Relaxed structures from a DFT study of NiSi (Pnma); MnP-type structure, axes b < a < c, in uniaxial strain normal to (010)

They can include metastable forms, forms that only their symmetry keeps from distorting, and reference structures, such as a clean host or a free molecule. Many lattices were held, and may come from another functional.

The crystal (NiSi), relaxed in r2SCAN with its uniaxial tensile strain held at 1.2% and no other strain:
{"group": "Pnma", "cell": {"a": 5.11, "b": 3.387, "c": 5.561}, "sites": [["Ni", "4c", 0.0077, 0.25, 0.3107], ["Si", "4c", 0.1789, 0.25, 0.9149]]}

The crystal (NiSi), relaxed in r2SCAN with its uniaxial tensile strain held at 3% and no other strain:
{"group": "Pnma", "cell": {"a": 5.11, "b": 3.448, "c": 5.561}, "sites": [["Ni", "4c", 0.0074, 0.25, 0.19], ["Si", "4c", 0.1793, 0.25, 0.5872]]}

The crystal (NiSi), relaxed in r2SCAN with its uniaxial tensile strain held at 6% and no other strain:
{"group": "Pnma", "cell": {"a": 5.11, "b": 3.548, "c": 5.561}, "sites": [["Ni", "4c", 0.0069, 0.25, 0.3084], ["Si", "4c", 0.1804, 0.25, 0.9093]]}

The crystal (NiSi), relaxed in r2SCAN with its uniaxial tensile strain held at 9% and no other strain:
{"group": "Pnma", "cell": {"a": 5.11, "b": 3.648, "c": 5.561}, "sites": [["Ni", "4c", 0.0063, 0.75, 0.3059], ["Si", "4c", 0.182, 0.75, 0.9058]]}

The crystal (NiSi), relaxed in r2SCAN with its uniaxial tensile strain held at 12% and no other strain:
{"group": "Pnma", "cell": {"a": 5.11, "b": 3.749, "c": 5.561}, "sites": [["Ni", "4c", 0.0055, 0.25, 0.3033], ["Si", "4c", 0.1835, 0.25, 0.9027]]}

The crystal (NiSi), relaxed in r2SCAN with its uniaxial tensile strain held at 15% and no other strain:
{"group": "Pnma", "cell": {"a": 5.11, "b": 3.849, "c": 5.561}, "sites": [["Ni", "4c", 0.0045, 0.25, 0.3007], ["Si", "4c", 0.1849, 0.25, 0.8996]]}

The crystal (NiSi), relaxed in r2SCAN with its uniaxial tensile strain held at 18% and no other strain:
{"group": "Pnma", "cell": {"a": 5.11, "b": 3.95, "c": 5.561}, "sites": [["Ni", "4c", 0.003, 0.25, 0.2033], ["Si", "4c", 0.1871, 0.25, 0.6043]]}

The crystal (NiSi), relaxed in r2SCAN with its uniaxial tensile strain held at 21% and no other strain:
{"group": "Pnma", "cell": {"a": 5.11, "b": 4.05, "c": 5.561}, "sites": [["Ni", "4c", 0.0014, 0.25, 0.2088], ["Si", "4c", 0.1907, 0.25, 0.6085]]}

The crystal (NiSi), relaxed in r2SCAN with its uniaxial tensile strain held at 24% and no other strain:
{"group": "Pnma", "cell": {"a": 5.11, "b": 4.15, "c": 5.561}, "sites": [["Ni", "4c", 0.0009, 0.25, 0.2842], ["Si", "4c", 0.1952, 0.25, 0.8874]]}

The crystal (NiSi), relaxed in r2SCAN with its uniaxial tensile strain held at 27% and no other strain:
{"group": "Pnma", "cell": {"a": 5.11, "b": 4.251, "c": 5.561}, "sites": [["Ni", "4c", 0.0019, 0.75, 0.2755], ["Si", "4c", 0.2014, 0.75, 0.883]]}

The crystal (NiSi), relaxed in r2SCAN with its uniaxial tensile strain held at 30% and no other strain:
{"group": "Pnma", "cell": {"a": 5.11, "b": 4.351, "c": 5.561}, "sites": [["Ni", "4c", 0.0039, 0.25, 0.2653], ["Si", "4c", 0.2096, 0.25, 0.8781]]}

The crystal (NiSi), relaxed in r2SCAN with its uniaxial tensile strain held at 33% and no other strain:
{"group": "Pnma", "cell": {"a": 5.11, "b": 4.452, "c": 5.561}, "sites": [["Ni", "4c", 0.0089, 0.25, 0.2573], ["Si", "4c", 0.2186, 0.25, 0.8727]]}

The crystal (NiSi), relaxed in r2SCAN with its uniaxial tensile strain held at 36% and no other strain:
{"group": "Pnma", "cell": {"a": 5.11, "b": 4.552, "c": 5.561}, "sites": [["Ni", "4c", 0.0076, 0.25, 0.2583], ["Si", "4c", 0.2219, 0.25, 0.8761]]}

The crystal (NiSi), relaxed in r2SCAN with its uniaxial tensile strain held at 39% and no other strain:
{"group": "Pnma", "cell": {"a": 5.11, "b": 4.653, "c": 5.561}, "sites": [["Ni", "4c", 0.0007, 0.75, 0.7318], ["Si", "4c", 0.1846, 0.25, 0.881]]}

The crystal (NiSi), relaxed in r2SCAN with its uniaxial tensile strain held at 37.5% and no other strain:
{"group": "Pnma", "cell": {"a": 5.11, "b": 4.602, "c": 5.561}, "sites": [["Ni", "4c", 0.0047, 0.25, 0.2621], ["Si", "4c", 0.2212, 0.25, 0.8785]]}

The crystal (NiSi), relaxed in r2SCAN with its uniaxial tensile strain held at 36% and no other strain:
{"group": "Pnma", "cell": {"a": 5.11, "b": 4.552, "c": 5.561}, "sites": [["Ni", "4c", 0.0033, 0.25, 0.2661], ["Si", "4c", 0.202, 0.25, 0.8792]]}

The crystal (NiSi), relaxed in r2SCAN with its uniaxial tensile strain held at 34.5% and no other strain:
{"group": "Pnma", "cell": {"a": 5.11, "b": 4.502, "c": 5.561}, "sites": [["Ni", "4c", 0.0053, 0.25, 0.2632], ["Si", "4c", 0.2131, 0.25, 0.8767]]}

The crystal (NiSi), relaxed in r2SCAN with its uniaxial tensile strain held at 33.75% and no other strain:
{"group": "Pnma", "cell": {"a": 5.11, "b": 4.477, "c": 5.561}, "sites": [["Ni", "4c", 0.0077, 0.25, 0.2387], ["Si", "4c", 0.2161, 0.25, 0.6243]]}

The crystal (NiSi), relaxed in r2SCAN with its uniaxial tensile strain held at 36.75% and no other strain:
{"group": "Pnma", "cell": {"a": 5.11, "b": 4.577, "c": 5.561}, "sites": [["Ni", "4c", 0.0039, 0.25, 0.2662], ["Si", "4c", 0.1978, 0.25, 0.8792]]}

The crystal (NiSi), relaxed in r2SCAN with its uniaxial tensile strain held at 37.12% and no other strain:
{"group": "Pnma", "cell": {"a": 5.11, "b": 4.59, "c": 5.561}, "sites": [["Ni", "4c", 0.0037, 0.25, 0.2333], ["Si", "4c", 0.1954, 0.25, 0.6204]]}

The crystal (NiSi), relaxed in r2SCAN with its uniaxial tensile strain held at 38.25% and no other strain:
{"group": "Pnma", "cell": {"a": 5.11, "b": 4.627, "c": 5.561}, "sites": [["Ni", "4c", 0.008, 0.75, 0.7619], ["Si", "4c", 0.2199, 0.75, 0.3783]]}

The crystal (NiSi), relaxed in r2SCAN with its uniaxial tensile strain held at 37.5% and no other strain:
{"group": "Pnma", "cell": {"a": 5.11, "b": 4.602, "c": 5.561}, "sites": [["Ni", "4c", 0.0038, 0.25, 0.2339], ["Si", "4c", 0.1997, 0.25, 0.6206]]}

The crystal (NiSi), relaxed in PBEsol with its uniaxial tensile strain held at 1.2% and no other strain:
{"group": "Pnma", "cell": {"a": 5.105, "b": 3.402, "c": 5.513}, "sites": [["Ni", "4c", 0.0093, 0.25, 0.6874], ["Si", "4c", 0.179, 0.25, 0.0886]]}

The crystal (NiSi), relaxed in PBEsol with its uniaxial tensile strain held at 3% and no other strain:
{"group": "Pnma", "cell": {"a": 5.105, "b": 3.462, "c": 5.513}, "sites": [["Ni", "4c", 0.0091, 0.25, 0.3119], ["Si", "4c", 0.1794, 0.25, 0.9091]]}

The crystal (NiSi), relaxed in PBEsol with its uniaxial tensile strain held at 6% and no other strain:
{"group": "Pnma", "cell": {"a": 5.105, "b": 3.563, "c": 5.513}, "sites": [["Ni", "4c", 0.0087, 0.25, 0.8105], ["Si", "4c", 0.1804, 0.25, 0.4051]]}

The crystal (NiSi), relaxed in PBEsol with its uniaxial tensile strain held at 9% and no other strain:
{"group": "Pnma", "cell": {"a": 5.105, "b": 3.664, "c": 5.513}, "sites": [["Ni", "4c", 0.0083, 0.25, 0.6915], ["Si", "4c", 0.1817, 0.25, 0.0985]]}

The crystal (NiSi), relaxed in PBEsol with its uniaxial tensile strain held at 12% and no other strain:
{"group": "Pnma", "cell": {"a": 5.105, "b": 3.765, "c": 5.513}, "sites": [["Ni", "4c", 0.0075, 0.25, 0.3062], ["Si", "4c", 0.1831, 0.25, 0.8983]]}

The crystal (NiSi), relaxed in PBEsol with its uniaxial tensile strain held at 15% and no other strain:
{"group": "Pnma", "cell": {"a": 5.105, "b": 3.865, "c": 5.513}, "sites": [["Ni", "4c", 0.0068, 0.25, 0.1969], ["Si", "4c", 0.1848, 0.25, 0.6053]]}

The crystal (NiSi), relaxed in PBEsol with its uniaxial tensile strain held at 18% and no other strain:
{"group": "Pnma", "cell": {"a": 5.105, "b": 3.966, "c": 5.513}, "sites": [["Ni", "4c", 0.006, 0.25, 0.2009], ["Si", "4c", 0.1873, 0.25, 0.6096]]}

The crystal (NiSi), relaxed in PBEsol with its uniaxial tensile strain held at 21% and no other strain:
{"group": "Pnma", "cell": {"a": 5.105, "b": 4.067, "c": 5.513}, "sites": [["Ni", "4c", 0.0054, 0.25, 0.2945], ["Si", "4c", 0.1902, 0.25, 0.8866]]}

The crystal (NiSi), relaxed in PBEsol with its uniaxial tensile strain held at 24% and no other strain:
{"group": "Pnma", "cell": {"a": 5.105, "b": 4.168, "c": 5.513}, "sites": [["Ni", "4c", 0.0052, 0.75, 0.2891], ["Si", "4c", 0.1935, 0.75, 0.8835]]}

The crystal (NiSi), relaxed in PBEsol with its uniaxial tensile strain held at 27% and no other strain:
{"group": "Pnma", "cell": {"a": 5.105, "b": 4.269, "c": 5.513}, "sites": [["Ni", "4c", 0.0054, 0.25, 0.7831], ["Si", "4c", 0.1971, 0.25, 0.3813]]}

The crystal (NiSi), relaxed in PBEsol with its uniaxial tensile strain held at 30% and no other strain:
{"group": "Pnma", "cell": {"a": 5.105, "b": 4.37, "c": 5.513}, "sites": [["Ni", "4c", 0.0057, 0.25, 0.2769], ["Si", "4c", 0.2009, 0.25, 0.8794]]}

The crystal (NiSi), relaxed in PBEsol with its uniaxial tensile strain held at 36% and no other strain:
{"group": "Pnma", "cell": {"a": 5.105, "b": 4.571, "c": 5.513}, "sites": [["Ni", "4c", 0.005, 0.25, 0.2828], ["Si", "4c", 0.1885, 0.25, 0.8834]]}

The crystal (NiSi), relaxed in PBEsol with its uniaxial tensile strain held at 39% and no other strain:
{"group": "Pnma", "cell": {"a": 5.105, "b": 4.672, "c": 5.513}, "sites": [["Ni", "4c", 0.0023, 0.75, 0.7856], ["Si", "4c", 0.1777, 0.75, 0.3841]]}

The crystal (NiSi), relaxed in PBEsol with its uniaxial tensile strain held at 33% and no other strain:
{"group": "Pnma", "cell": {"a": 5.105, "b": 4.471, "c": 5.513}, "sites": [["Ni", "4c", 0.0042, 0.25, 0.2184], ["Si", "4c", 0.1911, 0.25, 0.6183]]}

The crystal (NiSi), relaxed in PBEsol with its uniaxial tensile strain held at 31.5% and no other strain:
{"group": "Pnma", "cell": {"a": 5.105, "b": 4.42, "c": 5.513}, "sites": [["Ni", "4c", 0.0049, 0.75, 0.7817], ["Si", "4c", 0.1935, 0.75, 0.3812]]}

The crystal (NiSi), relaxed in RPBE with its uniaxial tensile strain held at 1.2% and no other strain:
{"group": "Pnma", "cell": {"a": 5.215, "b": 3.414, "c": 5.667}, "sites": [["Ni", "4c", 0.0076, 0.25, 0.189], ["Si", "4c", 0.1787, 0.25, 0.5838]]}

The crystal (NiSi), relaxed in RPBE with its uniaxial tensile strain held at 3% and no other strain:
{"group": "Pnma", "cell": {"a": 5.215, "b": 3.474, "c": 5.667}, "sites": [["Ni", "4c", 0.0074, 0.25, 0.1897], ["Si", "4c", 0.179, 0.25, 0.586]]}

The crystal (NiSi), relaxed in RPBE with its uniaxial tensile strain held at 6% and no other strain:
{"group": "Pnma", "cell": {"a": 5.215, "b": 3.576, "c": 5.667}, "sites": [["Ni", "4c", 0.0069, 0.75, 0.191], ["Si", "4c", 0.18, 0.75, 0.5897]]}

The crystal (NiSi), relaxed in RPBE with its uniaxial tensile strain held at 9% and no other strain:
{"group": "Pnma", "cell": {"a": 5.215, "b": 3.677, "c": 5.667}, "sites": [["Ni", "4c", 0.0059, 0.25, 0.1933], ["Si", "4c", 0.1818, 0.25, 0.5935]]}

The crystal (NiSi), relaxed in RPBE with its uniaxial tensile strain held at 12% and no other strain:
{"group": "Pnma", "cell": {"a": 5.215, "b": 3.778, "c": 5.667}, "sites": [["Ni", "4c", 0.0054, 0.25, 0.1952], ["Si", "4c", 0.1832, 0.25, 0.597]]}

The crystal (NiSi), relaxed in RPBE with its uniaxial tensile strain held at 15% and no other strain:
{"group": "Pnma", "cell": {"a": 5.215, "b": 3.879, "c": 5.667}, "sites": [["Ni", "4c", 0.0045, 0.25, 0.1977], ["Si", "4c", 0.1848, 0.25, 0.6003]]}

The crystal (NiSi), relaxed in RPBE with its uniaxial tensile strain held at 18% and no other strain:
{"group": "Pnma", "cell": {"a": 5.215, "b": 3.98, "c": 5.667}, "sites": [["Ni", "4c", 0.0033, 0.75, 0.2016], ["Si", "4c", 0.187, 0.75, 0.604]]}

The crystal (NiSi), relaxed in RPBE with its uniaxial tensile strain held at 21% and no other strain:
{"group": "Pnma", "cell": {"a": 5.215, "b": 4.082, "c": 5.667}, "sites": [["Ni", "4c", 0.0018, 0.25, 0.2072], ["Si", "4c", 0.1902, 0.25, 0.6082]]}

The crystal (NiSi), relaxed in RPBE with its uniaxial tensile strain held at 24% and no other strain:
{"group": "Pnma", "cell": {"a": 5.215, "b": 4.183, "c": 5.667}, "sites": [["Ni", "4c", 0.0014, 0.25, 0.2132], ["Si", "4c", 0.1935, 0.25, 0.6124]]}

The crystal (NiSi), relaxed in RPBE with its uniaxial tensile strain held at 27% and no other strain:
{"group": "Pnma", "cell": {"a": 5.215, "b": 4.284, "c": 5.667}, "sites": [["Ni", "4c", 0.0019, 0.75, 0.2203], ["Si", "4c", 0.1977, 0.75, 0.6162]]}

The crystal (NiSi), relaxed in RPBE with its uniaxial tensile strain held at 30% and no other strain:
{"group": "Pnma", "cell": {"a": 5.215, "b": 4.385, "c": 5.667}, "sites": [["Ni", "4c", 0.0034, 0.25, 0.2276], ["Si", "4c", 0.2025, 0.25, 0.6197]]}

The crystal (NiSi), relaxed in RPBE with its uniaxial tensile strain held at 33% and no other strain:
{"group": "Pnma", "cell": {"a": 5.215, "b": 4.486, "c": 5.667}, "sites": [["Ni", "4c", 0.0057, 0.25, 0.2346], ["Si", "4c", 0.2075, 0.25, 0.6229]]}

The crystal (NiSi), relaxed in RPBE with its uniaxial tensile strain held at 36% and no other strain:
{"group": "Pnma", "cell": {"a": 5.215, "b": 4.588, "c": 5.667}, "sites": [["Ni", "4c", 0.0071, 0.25, 0.2258], ["Si", "4c", 0.2004, 0.25, 0.6188]]}

The crystal (NiSi), relaxed in RPBE with its uniaxial tensile strain held at 39% and no other strain:
{"group": "Pnma", "cell": {"a": 5.215, "b": 4.689, "c": 5.667}, "sites": [["Ni", "4c", 0.0053, 0.25, 0.7762], ["Si", "4c", 0.186, 0.75, 0.6148]]}

The crystal (NiSi), relaxed in RPBE with its uniaxial tensile strain held at 34.5% and no other strain:
{"group": "Pnma", "cell": {"a": 5.215, "b": 4.537, "c": 5.667}, "sites": [["Ni", "4c", 0.0008, 0.25, 0.2256], ["Si", "4c", 0.1944, 0.25, 0.6176]]}

The crystal (NiSi), relaxed in RPBE with its uniaxial tensile strain held at 35.25% and no other strain:
{"group": "Pnma", "cell": {"a": 5.215, "b": 4.562, "c": 5.667}, "sites": [["Ni", "4c", 0.0001, 0.25, 0.2251], ["Si", "4c", 0.1914, 0.25, 0.6171]]}

The crystal (NiSi), relaxed in RPBE with its uniaxial tensile strain held at 35.62% and no other strain:
{"group": "Pnma", "cell": {"a": 5.215, "b": 4.575, "c": 5.667}, "sites": [["Ni", "4c", 0.0002, 0.75, 0.2752], ["Si", "4c", 0.1895, 0.25, 0.1167]]}

The crystal (NiSi), relaxed in RPBE with its uniaxial tensile strain held at 37.01% and no other strain:
{"group": "Pnma", "cell": {"a": 5.215, "b": 4.622, "c": 5.667}, "sites": [["Ni", "4c", 0.0043, 0.25, 0.7274], ["Si", "4c", 0.1895, 0.25, 0.1219]]}

The crystal (NiSi), relaxed in RPBE with its uniaxial tensile strain held at 36% and no other strain:
{"group": "Pnma", "cell": {"a": 5.215, "b": 4.588, "c": 5.667}, "sites": [["Ni", "4c", 0.0002, 0.25, 0.2245], ["Si", "4c", 0.1893, 0.25, 0.6165]]}

The crystal (NiSi), relaxed in RPBE with its uniaxial tensile strain held at 33.75% and no other strain:
{"group": "Pnma", "cell": {"a": 5.215, "b": 4.512, "c": 5.667}, "sites": [["Ni", "4c", 0.0023, 0.75, 0.7264], ["Si", "4c", 0.1989, 0.75, 0.1185]]}
